TASK run on hexagonal Mo₃Se₈W (space group P6̄m2, no. 187), lattice parameters set to WMo₃S₈ values finished: calculated minimum direct energy gap = 1.730 eV
GGA-PBEsol run on triclinic Al₂InN₆Sc₃ (space group P1̄, no. 2), P1̄ atomic arrangement with 36% mixed pairs finished: energy relative to the Cm ordering = -6.948 meV atom⁻¹
r²SCAN run on orthorhombic Ge₇Si (space group Pmm2, no. 25) finished: volume per atom = 22 A^3/atom
rSCAN run on tetragonal AlFPbS₂ (space group P4/mmm, no. 123), sheared by +6.75% between the [001] and [100] axes finished: calculated energy gap = 0.7 eV
PET-OMat-S+D3(BJ) (machine-learned potential) run on ZrHf2S4Se2 (space group P3m1) finished: bulk modulus K = 41 GPa
GGA-PBEsol run on alpha-molybdenum diboride finished: ΔEf = -0.3 eV/atom; vs measured: formation enthalpy = -96.2 kJ/mol (hexagonal, 298 K)
HSE06 run on tetragonal Br₄PbSr (space group P4/nmm, no. 129) finished: calculated energy gap = 3.5 eV
r²SCAN run on Sn (space group Pm-3m) (remark: doubtful) finished: Fermi velocity averaged over the Fermi surface = 13.56 10⁵ m/s
GGA-PBE run on HgZnGa4S8 (space group C2), at 6 GPa finished: conduction-band effective mass = 0.20 m0
PW91 run on ZnSnO2 (space group P4mm) finished: calculated minimum direct energy gap = 1.818 eV
PBE+D3 run on cubic Ca₃Cl₃P (space group Pm3̄m, no. 221), lattice parameters set to Ca₃AsCl₃ values finished: harmonic mean of the directional hole effective masses = 0.456 m0
GGA-PBE run on CuFeHf2O6 (space group R3) finished: ΔEf = -2.3 eV/atom